{"compound": "CdSnO3", "system": "(0001) film, about 15 Å thick (on the ordered crystal's own axes), with Zn for the outermost Cd", "method": "HSE06@PBE", "conduction band minimum below the vacuum level [eV]": 5.00}
{"compound": "α-alumina(0001) slab", "system": "8.7 Å film", "method": "DFT-PBE", "conduction band minimum below the vacuum level [eV]": 1.84, "experiment": "Al2O3 (amorphous): electron affinity = 3 eV"}
{"compound": "InSbTe3", "system": "2D sheet", "method": "rSCAN", "remark": "doubtful", "conduction band minimum below the vacuum level [eV]": 5.02}
{"compound": "TiSiC2(11-20) slab", "space_group": "P63mc, hexagonal", "system": "8.1 Å film", "method": "DFT-PBE", "conduction band minimum below the vacuum level [eV]": 3.70}
{"compound": "ordered In0.6Al0.4P0.2As0.8(11-20) slab", "space_group": "R3m, rhombohedral", "system": "6.3 Å film", "method": "DFT-PBE", "conduction band minimum below the vacuum level [eV]": 4.63}
{"compound": "MgZn2S2Se(11-20) slab", "space_group": "P3m1, trigonal", "system": "3.9 Å film", "method": "DFT-PBEsol", "conduction band minimum below the vacuum level [eV]": 3.33}
{"compound": "ordered Bi2S1.5Se1.5", "system": "2D sheet", "method": "hybrid DFT (HSE06)", "conduction band minimum below the vacuum level [eV]": 4.18}
{"compound": "zinc-blende cadmium selenide(110) slab", "space_group": "F-43m, cubic", "system": "11.0 Å film", "method": "optB88-vdW", "conduction band minimum below the vacuum level [eV]": 4.79, "experiment": "CdSe (P63mc): electron affinity = 4.95 eV (approximate value)"}
{"compound": "InGa2Se3", "system": "sheet", "method": "hybrid DFT (HSE06)", "remark": "doubtful", "conduction band minimum below the vacuum level [eV]": 3.63}
{"compound": "SrFI", "system": "sheet", "method": "PBE0@PBE", "conduction band minimum below the vacuum level [eV]": 1.33}
{"compound": "cubic diamond (carbon)", "system": "(111) slab, 8.2 Å film, hydrogen-capped", "method": "DFT (r2SCAN)", "conduction band minimum below the vacuum level [eV]": 0.48}
{"compound": "matlockite-type SrFCl(100) slab", "system": "8.3 Å film", "method": "DFT-PBE", "conduction band minimum below the vacuum level [eV]": 1.52}